Computed values

Within ωB97X-D3(BJ), the product complex of the gas-phase protolysis Ti(N(CH3)2)2Cl2 + N2H4 → Ti(N(CH3)2)(NH2NH)Cl2 + HN(CH3)2 (singlet spin state) is found to have a Ti–N distance (bond broken in the reaction) of 2.36 angstrom, a Mayer bond order of the Ti–N bond broken in the reaction of 0.33, a H–N distance (bond broken in the reaction) of 2.77 angstrom, a Mayer bond order of the H–N bond broken in the reaction of 0.00, a titanium–nitrogen distance for the bond that the reaction forms of 1.95 angstrom and a Mayer bond order for the titanium–nitrogen bond established in the course of the reaction of 1.49.
The etch step (*O)SiF3 + HF(g) + NH3(g) → *OH + NH3(g) + SiF4(g) (HF breaking the last Si-O back bond, with NH3 as the proton's relay; once the site has reacted with 2 HF) on SiO2(101) (α-cristobalite) with a surface hydroxyl density of 4.9 nm⁻² in the form of single silanols (1.63 nm² supercell) was studied in r2SCAN+rVV10 (remark: a proton is already shared or passed in the adsorbed state), where its ΔZPE for co-adsorbing both reactant molecules prior to reaction equals 0.28 eV.
A pair made of an Al substitutional on Si and a N antisite on the O site in sinoite (disilicon dinitride oxide) (most stable geometry for each charge state) was studied in DFT-HSE06 (remark: the pair may not be bound; not checked against measurements), where its P_min (q = -2, EF at VBM), lowest principal value of the elastic dipole tensor Pij (P > 0 for expansion) equals 5.5 eV, its elastic dipole tensor, middle principal component, q = -2, EF at VBM, positive if the defect expands the lattice equals 10.0 eV and its elastic dipole tensor, max. principal value (q = -2, EF at VBM, > 0 for expansion) equals 17.8 eV.
Within r2SCAN+rVV10, Pca2₁ HfO2 with Ca on 3.12% and W on 3.12% of the cation sites (zero stress, one Hf30CaWO64 special quasirandom structure (SQS)) is found to have a cell volume normalized per cation site of 33.21 Å^3 and a d_polar, anion average, referenced to fluorite sites of 0.284 angstrom.
A Zn atom (bonded to 4 O; 2.46 Å from the defect) at interstitial H (charge -1; as a hydroxyl; nearest metals Zn at 2.5 Å, Zn at 2.6 Å, Ga at 2.7 Å, In at 2.7 Å and In at 2.8 Å) in a-InGaZnO (In:Ga:Zn = 5:1:6) was studied in DFT-r2SCAN (remark: such values missed their lab check; a learned potential made the glass; it may ionize in a larger cell; metals trap two of the electrons, and in HSE06 such forms are almost never as stable as charge +1; includes a lasting rearrangement of the glass), where its ⁶⁷Zn quadrupolar coupling constant C_Q equals 29.9 MHz and its asymmetry parameter η of the electric field gradient tensor equals 0.67.
Within DFT-r2SCAN, an O atom (bonded to 1 Ga and 2 Zn; 2.25 Å from the defect) at an O vacancy (charge +2; the missing O was bonded to 2 Ga and 2 Zn; nearest metals Ga at 2.1 Å, Zn at 2.2 Å, Ga at 2.4 Å, Ga at 3.5 Å and Zn at 3.5 Å) in amorphous oxide of Ga and Zn in the atomic ratio 2:1 (remark: not checked against measurements; a learned potential made the glass; includes a lasting rearrangement of the glass; without the cell's charged background, about 0.2 eV higher per unit of positive charge; with the core hole its sign may differ) is found to have an initial-state chemical shift of the O 1s binding energy from its mean in the defect-free film of 0.29 eV and an initial-state oxygen 1s core-electron binding energy minus that of the same atom without the defect of 0.99 eV.
A Ga atom (bonded to 4 O; 3.95 Å from the defect) at an O vacancy (charge 0; the missing O was bonded to 1 In and 2 Ga; nearest metals Ga at 1.3 Å, Ga at 1.4 Å, In at 2.6 Å, Ga at 3.3 Å and In at 3.7 Å) in amorphous oxide of In and Ga in the atomic ratio 1:5 was studied in DFT-r2SCAN (remark: such values missed their lab check; a learned potential made the glass), where its ⁷¹Ga C_Q equals 24.8 MHz and its asymmetry parameter η of the electric field gradient tensor equals 0.71.
A surface O atom (bonded to 3 Ti, and to Si of the adsorbate; 0.2 Å above the adsorbate-free surface's top heavy atom) beside the adsorbed product of the step O-H* + Si2Cl6 → O-Si(SiCl3)Cl2* + HCl (SiCl3 = trichlorosilyl) on TiN(111) with a complete O monolayer at the would-be N positions and 1/3 ML of H bound to O (areal coverage of 1.08 per square nanometer) was studied in PBEsol ΔSCF on r2SCAN+rVV10 geometries (remark: its lab check passed, but had no case like this; an idealized termination; the product may have lower forms), where its O 1s BE (vs. EF, one-point calibration to experiment) equals 532.20 eV.
Within DFT-HSE06, a pair made of an Y substitutional on Al and a N interstitial in wurtzite aluminium nitride (charge 0, spin 1/2, about Cs symmetry, nucleus: N with 4 Al at 1.85 to 1.91 Å, 2.72 Å from the atom with the most spin, mean of 2 alike) is found to have a Np↑ − Np↓ in the atom's PAW sphere of 0.007 electrons.
A Ga atom (bonded to 4 O; to 5 O without the defect; 2.28 Å from the defect) at an O vacancy (charge +2; the missing O was bonded to 3 Ga and 1 Zn; nearest metals Ga at 1.9 Å, Ga at 2.3 Å, Zn at 2.5 Å, Ga at 2.8 Å and Ga at 3.0 Å) in amorphous oxide of Ga and Zn in the atomic ratio 5:1 was studied in HSE06 on r2SCAN geometries (remark: such values missed their lab check; a learned potential made the glass; includes a lasting rearrangement of the glass), where its ⁷¹Ga C_Q equals -25.3 MHz.
A Cu substitutional on Mg in B1 magnesium monoxide (total magnetic moment 2 μB for q = +1 and 1 μB for q = 0) was studied in DD-r2SCAN (remark: such values missed their lab check), where its emission FWHM at 0 K for electron capture in charge state +1 equals 0.78 eV and its emission linewidth at 0 K for hole capture by the 0 charge state equals 0.69 eV.
Within RPBE, Si–vacancy pair on the Mo sublattice in moly disilicide [I4/mmm, tetragonal] (remark: the same calculation in r2SCAN missed its lab check on diffusion in compounds; a lower path may exist; may not be converged with the cell's size) is found to have an activation enthalpy of diffusion perpendicular to c, ΔHf + ΔHm, at stoichiometry and 300 °C of 9.40 eV and an activation energy for diffusion along c (formation + migration), stoichiometric crystal at 300 °C of 11.40 eV.